According to Boltzmann equation in r2SCAN, with Sn's mass set to 28.1, orthorhombic SnFe₂S₄ (Pnma) (temperature: 300, grain: 50, mass of: Sn, mass: 28.1) has a mean width of the phonons, as a share of their frequency, at 300 K by the Boltzmann equation in r2SCAN, with one element's mass changed of 5.36 %, a share of the lattice thermal conductivity that is tunnelling between modes at 300 K by the Boltzmann equation in r2SCAN, with one element's mass changed of 32.93 %, a share of the heat-carrying phonons' scattering that is by four-phonon collisions at 300 K by the Boltzmann equation in r2SCAN, with one element's mass changed of 17.8 % and a free path beyond which half of the heat is carried at 300 K by the Boltzmann equation in r2SCAN, with one element's mass changed of 7.4 nm.

At the Boltzmann equation in r2SCAN, with K's mass set to 137.3 level, monoclinic Cr₂MnK₂S₆ (C2/m) (temperature: 300, mass of: K, mass: 137.3) shows a mean width of the phonons, as a share of their frequency, at 300 K by the Boltzmann equation in r2SCAN, with one element's mass changed of 1.22 %, a share of the lattice thermal conductivity that is tunnelling between modes at 300 K by the Boltzmann equation in r2SCAN, with one element's mass changed of 5.36 %, a share of the heat-carrying phonons' scattering that is by four-phonon collisions at 300 K by the Boltzmann equation in r2SCAN, with one element's mass changed of 8.9 % and a free path beyond which half of the heat is carried at 300 K by the Boltzmann equation in r2SCAN, with one element's mass changed of 13.6 nm.